Calculations on the recoil ejection of Br from the surface of (100) germanium substrate, originally bare with buckled dimers in a p(2×2) pattern, that has taken up 0.8 × 10¹⁴ HBr/cm² (kick along the outward normal to the Br atom, which has 1 Br-Ge bond to the surface and is outermost, 1.28 nm² cell at 0 K) with r2SCAN (remark: Bader's method divides the host's own bonds unreliably) yield an average Bader charge on the bonded Ge neighbours prior to recoil of 0.33 e.